Task: estimate the optPBE-vdW result for a neutral Na vacancy in NaTlS3 (space group Cm) (30-atom cell, from the pure elements) (remark: doubtful: it includes the strain energy of another functional's geometry).
Answer: formation energy E_f 2.43 eV

Task: estimate the PBEsol result for MgCuAs (space group P3m1) (remark: without LO-TO splitting).
Answer: maximum zone-center phonon frequency (no LO-TO splitting) 327 cm⁻¹